{"formula": "TiSn3S7Se", "sg": "R3m", "xc": "r2SCAN", "CBM effective mass [m_e]": 0.56}
{"formula": "Mg2GeO4 (magnesium orthogermanate)", "sg": "P-3m1", "xc": "PBEsol+D3", "CBM effective mass [m_e]": 0.37}
{"formula": "BI3", "sg": "P63/m", "case": "at 4 GPa", "xc": "optB86b-vdW", "CBM effective mass [m_e]": 0.84}
{"formula": "vacancy-ordered double perovskite Rb2SeBr6", "case": "at 4 GPa", "xc": "mTASK", "CBM effective mass [m_e]": 0.35}
{"formula": "C7H5IO2", "sg": "P21", "xc": "r2SCAN+rVV10+SOC", "CBM effective mass [m_e]": 4.12}
{"formula": "PbHg3Te4", "sg": "I-42m", "xc": "LDA", "remark": "doubtful: the gap is so narrow that the bands may be inverted", "CBM effective mass [m_e]": 0.17}
{"formula": "C10H12As2O4", "sg": "P-1", "xc": "r2SCAN+D3(BJ)", "CBM effective mass [m_e]": 1.72}
{"formula": "NaUO3 (sodium uranate(V))", "sg": "Pm-3m", "xc": "HSE06", "CBM effective mass [m_e]": 1.27}
{"formula": "C2HgN2Se2", "sg": "P21/c", "case": "-3% uniaxial strain along [010], other dimensions held", "xc": "rVV10", "CBM effective mass [m_e]": 0.90}
{"formula": "VCoSi", "sg": "R-3m", "xc": "HSE06", "remark": "doubtful", "CBM effective mass [m_e]": 3.09}
{"formula": "C3H2F6O4S2", "sg": "P21", "case": "at 4 GPa", "xc": "rVV10", "remark": "doubtful: two programs disagree under rVV10", "CBM effective mass [m_e]": 3.51}
{"formula": "ZnIn4P4Se", "sg": "R3m", "xc": "PBEsol", "CBM effective mass [m_e]": 0.05}
{"formula": "Tl2ZnF4", "sg": "I4/mmm", "xc": "LDA", "CBM effective mass [m_e]": 0.47}
{"formula": "NaFeAlH6", "sg": "P312", "case": "+0.75% biaxial strain in the (0001) plane", "xc": "HSE06", "CBM effective mass [m_e]": 1.09}
{"formula": "Pb4GaTaO8", "sg": "Cmmm", "case": "at 6 GPa", "xc": "r2SCAN", "CBM effective mass [m_e]": 0.35}
{"formula": "SrPbW2O8", "sg": "I-4", "case": "on the lattice of BaSrW2O8", "xc": "HSE06", "CBM effective mass [m_e]": 1.18}
{"formula": "SrCaTeO5", "sg": "P1", "xc": "PBEsol", "CBM effective mass [m_e]": 0.60}
{"formula": "Ba2YAgO4", "sg": "P4/mmm", "xc": "r2SCAN", "CBM effective mass [m_e]": 1.21}
{"formula": "AgPbSeF", "sg": "P4/nmm", "case": "+2% biaxial strain in the (001) plane, other dimensions held", "xc": "r2SCAN+rVV10", "CBM effective mass [m_e]": 0.71}
{"formula": "LuI3 (lutetium iodide)", "sg": "P63/m", "xc": "PBEsol+D3(BJ)", "remark": "doubtful: the differences between the cells may be largely numerical noise or rounding", "CBM effective mass [m_e]": 0.70}
{"formula": "Li5PTe", "sg": "P4/mmm", "xc": "OFR2", "CBM effective mass [m_e]": 0.43}
{"formula": "Bi2Si3S9", "sg": "P63/m", "xc": "rev-vdW-DF2", "CBM effective mass [m_e]": 0.99}
{"formula": "Ga2S3 (gallium(III) sulfide)", "sg": "I41md", "case": "+2% uniaxial strain along [001]", "xc": "r2SCAN", "CBM effective mass [m_e]": 0.30}
{"formula": "CaGe4O9", "sg": "C2", "xc": "HSE06", "CBM effective mass [m_e]": 0.36}
{"formula": "CsAg2AuS2", "sg": "C2/c", "xc": "PBEsol", "remark": "doubtful", "CBM effective mass [m_e]": 0.43}
{"formula": "CuZnP2O7", "sg": "C2/c", "xc": "r2SCAN", "CBM effective mass [m_e]": 1.79}
{"formula": "Sc2O3", "sg": "Pbca", "xc": "HSE06", "CBM effective mass [m_e]": 2.39}
{"formula": "HCl (hydrogen chloride)", "sg": "Pnma", "xc": "HSEsol", "CBM effective mass [m_e]": 0.48}
{"formula": "Ca3PbSe4", "sg": "P4/mmm", "xc": "vdW-DF-cx", "CBM effective mass [m_e]": 0.16}
{"formula": "CsRbH2Cl4", "sg": "I422", "case": "at 1 GPa", "xc": "PBEsol", "CBM effective mass [m_e]": 0.42}
{"formula": "CS2 (carbon disulfide)", "sg": "Cmce", "xc": "rVV10", "remark": "doubtful", "CBM effective mass [m_e]": 0.91}
{"formula": "C16H10ZnN4O2", "sg": "P-1", "case": "+1.2% uniaxial strain along [100]", "xc": "GAM", "remark": "doubtful", "CBM effective mass [m_e]": 5.33}